DFT results

Q: What does optB86b-vdW give for the V(Y)⁰ defect (site 1 of 2) in Y2Sc3AlN6 in C2 (48-atom cell)?
A: The largest spin moment on one atom is 0.220 μB.

Q: What does PBEsol+SOC give for Ba2FeNbO6 in Fm-3m (remark: not the ground state)?
A: The largest spin moment on one atom is 3.934 μB and the largest orbital moment on one atom, in size is 0.025 μB.